Calculated properties

compound; symmetry; system; theory; remark; result
wurtzite AlN; -; Be(Al)-H(i) associate, charge -1, spin 1/2, about Cs symmetry, nucleus: Al with 4 N at 1.87 to 1.91 Å, 3.86 Å from the atom with the most spin, mean of 2 alike; PBEsol on HSE06 geometries; this charge is never the stable one; "²⁷Al quadrupolar coupling constant -3.13 MHz; ∫(ρ↑ − ρ↓) dV over the atom's Voronoi cell 0.018 electrons"
monoclinic HfO2; P21/c; Ca on Hf's site next to S on O's site, charge -2, on the O site with 3 Hf at 2.04 to 2.14 Å, atom: S with 4 Hf at 2.37 to 3.13 Å, 8 O at 2.66 to 3.04 Å and 1 Ca at 2.70 Å, part of the defect; PBEsol ΔSCF on r2SCAN geometries; such values missed their lab check, which had only other elements; S 2p XPS chemical shift vs. S on the O site (q = 0) -0.61 eV
Mo2C; Pbcn, no. 60; ζ-Fe2N-type, a shortest and b longest, slip plane (010), shear direction [001], other stresses zero; r2SCAN; -; "d(Mo–C) of the most stretched bond at shear strain γ = 0% 2.127 Å; d(Mo–C) of the most stretched bond at shear strain γ = 1.4% 2.135 Å; d(Mo–C) of the most stretched bond at shear strain γ = 3.5% 2.148 Å; d(Mo–C) of the most stretched bond at shear strain γ = 7% 2.171 Å; d(Mo–C) of the most stretched bond at shear strain γ = 10.5% 2.198 Å; d(Mo–C) of the most stretched bond at shear strain γ = 14% 2.226 Å"
NH3-assisted hydrolysis of the Si–O bond in Si(OSiH3)(CH3)2-OSiH3 (a low-k organosilicate cluster model) in aqueous solution; -; 3 additional explicit water molecules, 1 M etchant, associative mechanism; LC-ωPBE-D3(BJ)/SMD//B3LYP-D4; this method missed its lab check; "Gibbs free energy of the reactant complex relative to the separated reactants at 25 °C 32.5 kJ/mol; Gibbs free energy of the first transition state (Si-O bond formation and H transfer) relative to the separated reactants at 25 °C 75.5 kJ/mol; relative Gibbs energy of the intermediate adduct (25 °C, separated reactants taken as zero) 76.2 kJ/mol; free energy of the second transition state (Si–O bond breaking) relative to the isolated reactants at 25 °C 89.1 kJ/mol; Gibbs free energy change from the separated reactants to the product complex at 25 °C 32.5 kJ/mol"
fluorinated hexagonal La2O3(0001), with 15.0 F per nm²; -; "band of the symmetric La-F stretch of F bonded to two La (mixed with the antisymmetric La-F stretch of F bonded to four La; antisymmetric La-F stretch of F bonded to three La; one mode per cell), cell area 1.2 nm²"; PBEsol; "such values missed their lab check in r2SCAN+rVV10; one of several forms of this termination; less sure, as it couples to atoms that were held"; ω_harm 338 cm^-1
bare Ge(100) p(2x2) slab with tilted dimers; -; one impact of a neutral 25 eV Ar atom, normal incidence, impact parameter 0.78 Å to Ge (3.0 Å below the top) and 1.28 Å to another Ge (4.4 Å below the top), slab at 0 K, depths below the host's highest atom, negative above it; r2SCAN molecular dynamics; one trajectory, not a mean; increase in potential energy at t = 540.5 fs 8.51 eV
Al on Si's site near the interface of SiO2 on the polar faces of 4H-SiC; -; 1.3 Å into the amorphous SiO2 from interface 2, the C face, (000-1), of 4H-SiC against SiO2, at a site bonded to 1 C + 3 O; HSE06; "one site in one model; this method missed its lab check; includes rebonding"; "optical transition level for charge +1 → 0 above E_V of 4H-SiC 3.33 eV; Franck-Condon relaxation energy in charge state 0 after the vertical transition from +1 3.21 eV; ΔQ (+1/0) 7.0 amu^½ Å"
SiMe3(NMe2) adsorbed on GaAs(100)-(2×2), ending in As dimers with one H each; -; coverage 0.78 per nm², reacted: SiC5H16N (with H from the surface, unbound); RPBE-D3//r2SCAN+rVV10; "not checked against measurements; other products may be lower"; adsorption energy of the reacted state relative to the gas-phase molecule (negative if exothermic) -0.71 eV
hydrogenated amorphous silicon carbon nitride (SiCN:H) with 21 at.% H (model composition Si46N32C26H28); -; reaction Si-N + H2 → Si-H + H-N of one molecule with one Si-N bond, arithmetic mean across 3 typical bonds; PBE0-D3(BJ) on r2SCAN+rVV10 geometries; "barely checked against measurements; the glass is a bond-switching model; this glass's gap and easiest reactions may be those of defects; probably about 0.2 eV too low, to judge by coupled cluster on molecules; many such bonds gave no path; at some sites the attacked bond doesn't fully break"; "energy of the transition state with respect to the separated reactants (free molecule and glass) 2.30 eV; E_TS − E(lowest state of the molecule beside the bond) 1.58 eV"
diamond cubic Si; Fd-3m; Zn on Si's site next to interstitial Li, charge 0, spin 1/2, about C1 symmetry, nucleus: Si with 4 Si at 2.36 to 2.37 Å, 3.82 Å from the atom with the most spin; PBEsol on HSE06 geometries; "probably depends on the cell's size; the isotropic part lacks core polarization"; "Fermi-contact hyperfine coupling a for silicon-29 -7.71 MHz; ²⁹Si anisotropic hyperfine parameter b (with A∥ = a + 2b) -3.57 MHz"
bare MgO(100); -; ordered monolayer of the sulfonic acid C12H26O3S (R-SO3H → RSO3* + H*, R = dodecyl, H* on a surface anion); BEEF-vdW on rev-vdW-DF2 geometries; "not checked against measurements; a small difference, which magnifies errors"; "grafting energy per additional molecule between grafting densities of 3.25 and 3.79 nm⁻² (negative = favourable) 0.4 eV; grafting energy per additional molecule between grafting densities of 3.79 and 4.55 nm⁻² (negative = favourable) -3.5 eV"
amorphous Hf2Si2O5N2; -; reaction Si-O + NH3 → Si-NH2 + H-O of one molecule with one Si-O bond, at one 1.61 Å bond picked for a low product, with the attacked Si bonded to 3 O and 1 N, and the leaving O to 1 Si and 1 Hf at an angle of 97° to the bond, in the product; r2SCAN+rVV10; "a learned potential made the glass; other bonds change too"; "d(Si–O) between the attacked and leaving atoms 3.91 Å; r(Si_attacked–N_molecule) 1.72 Å; separation between the incoming molecule's N and the transferred H 2.67 Å; distance between the leaving-group oxygen and the transferring hydrogen 1.01 Å"
interstitial hydrogen near the interface between amorphous La2O3 and the underlying amorphous SiO2; -; distance to interface 2 = 1.8 Å, in a-La2O3, CN(O) = 1 at q = +1, CN(La) = 3 at q = -1; r2SCAN; "one site in one model; a metastable level in HSE06; includes a wider rearrangement of the stack; the H stays a proton, with its electrons on the stack's own atoms; not converged with the cell's size; the same calculation in HSE06 missed its lab check"; defect level (+1/0) above E_V of a-La2O3 3.37 eV
α-cristobalite SiO2(101) with 4.9 single silanols per nm²; -; "reaction O-SiI3* + H2O → O-SiI2(OH)* + HI (co-reactant's ligand exchange; following O-H* + SiI4 → O-SiI3* + HI; the grafted Si is bonded to one O of the surface), 1.63 nm² cell"; transition-state theory on HSE06-D3(BJ)//r2SCAN+rVV10 with a CCSD(T) cluster correction; r2SCAN+rVV10 missed its lab check on barriers; "log_10 k(300 °C) for barrier crossing by the adsorbed reactant (k in s⁻¹) 2.9; log_10 k(400 °C) for barrier crossing by the adsorbed reactant (k in s⁻¹) 4.2"
a single Ni adatom on Cu(110) under 3% of biaxial compression; -; -; r2SCAN+rVV10; -; "adatom–Cu bond length (shortest) at the most stable site 2.31 Å; adatom height at the lowest-energy site, relative to the outermost atom of the clean surface 1.05 Å; Bader charge at the most stable site -0.09 e; magnitude of the adatom's Hirshfeld magnetic moment (spin only) at the lowest-energy site 0.07 μ_B"
[Fe(C2H8N2)(H2O)4]²⁺(aq) ⇌ [Fe(C2H8N2)(OH)(H2O)3]⁺(aq) + H⁺(aq); -; ligand, in any protonation state: ethylenediamine; ωB97M-V/SMD//B3LYP-D4 with 12 explicit outer waters; "this method missed its lab check; the method's mean absolute error on like measurements is 1.6 log units"; "negative base-10 logarithm of the acid dissociation constant at 25 °C 8.0; standard Gibbs free energy of reaction at 25 °C 45.6 kJ/mol"
4-atom Ta cluster on the Rh(111) surface; -; unreacted with the surface; RPBE; the same calculation in r2SCAN+rVV10 missed its lab check; heaped or upright minus flat-lying energy difference 1.28 eV
interstitial H near the interface of amorphous HfO2 on amorphous Al2O3; -; 1.9 Å into the amorphous Al2O3 from interface 1, bonded to 1 O at charge +1, bonded to 2 Al at charge -1; TASK; "one site in one model; a metastable level in HSE06; the H stays a proton, with its electrons on the stack's own atoms; not converged with the cell's size; the same calculation in HSE06 missed its lab check"; defect level (0/-1) above E_V of a-HfO2 1.84 eV
reaction MoO2(acac)2* → MoO2(acac)* + acac* on Mo(321) precovered with 16.2 B per nm²; -; 1.67 nm² cell, acac: acetylacetonate; harmonic transition-state theory on RPBE//rev-vdW-DF2; "the barrier may be too high, as the path starts above the reactants' lowest state; may be too fast, as any rise to the separated fragments isn't counted"; "log10 k_fwd (s⁻¹) at 200 °C -5.0; log10 k_fwd (s⁻¹) at 300 °C -2.0; log10 k_fwd (s⁻¹) at 400 °C 0.2; log₁₀ of the surface reaction probability per collision from the gas phase at 300 °C -11.7"
polar orthorhombic (Pca21) ZrO2 with Ba on 6.25% of the cation sites and Ta on 12.5% of the cation sites; -; unstressed, one Zr26Ta4Ba2O64 SQS, uniform polarization inversion, polar → tetragonal → reversed polar; r2SCAN+rVV10; not checked against measurements; "ΔE_sw (switching barrier) 32.4 meV per formula unit; relative energy of the reversed state (initial state = 0, dopants not redistributed) -14.7 meV per formula unit; ½ΔP on switching, c-axis component 53.1 μC/cm²"
wurtzite GaN; -; Mg(Ga)-Mn(Ga) associate, charge -1, spin 2, about Cs symmetry, nucleus: Ga with 4 N at 1.92 to 1.96 Å, 3.21 Å from the atom with the most spin, mean of 2 alike; DD-PBE0 on HSE06 geometries; -; "⁶⁹Ga nuclear quadrupole coupling eQV_zz/h -10.8 MHz; ∫(ρ↑ − ρ↓) dV over the atom's Voronoi cell 0.008 electrons"
non-crystalline MgSiO3; -; one N2 molecule, transition state at a single cell's bottleneck: centre to nearest atom of the empty glass 1.95 Å, shortest guest–glass separation N···O 2.28 Å; r2SCAN+rVV10; "a learned potential made the glass; bonds of the glass change; a lower path may be missing"; "highest harmonic frequency of the guest (host atoms fixed) 2450 cm^-1; rigid-host harmonic frequency ω of guest mode 2 (in descending order of frequency) 420 cm^-1; harmonic wavenumber ν̃ of the 3rd highest guest mode in a rigid glass matrix 330 cm^-1; 4th highest harmonic normal-mode frequency of the gas species with the glass network fixed 230 cm^-1; 5th highest harmonic normal-mode frequency of the gas species with the glass network fixed 220 cm^-1"
underdense amorphous InGaZnO4 of density 5.53 g/cm³; -; "O atom (bonded to 1 In and 3 Zn; 2.79 Å from the defect) at an O vacancy with one H 4.3 Å away (charge +1; as H on metal; the missing O was bonded to 3 Ga and 1 Zn; the metals nearest to the vacant site are Ga at 2.1 Å, Zn at 2.2 Å, Ga at 2.4 Å, Ga at 2.5 Å and Ga at 3.1 Å)"; r2SCAN; "not checked against measurements; a learned potential made the glass; the structure isn't a minimum in HSE06; without the cell's charged background, about 0.2 eV higher per unit of positive charge; with the core hole its sign may differ"; "O 1s binding energy shift in the initial-state approximation, relative to the O mean in the pristine film 0.28 eV; initial-state O 1s core-level shift (CLS) from the same atom's binding energy in the pristine structure 0.24 eV"
Zr at the Σ11 (113)[1-10] symmetric tilt grain boundary in fcc Al; -; one solute atom per 0.93 nm²; PBEsol; "the same calculation in r2SCAN missed its lab check; may depend on the cell's size"; ΔE_seg for the most stable segregation site, bulk Al substitutional reference (negative = attractive) -0.22 eV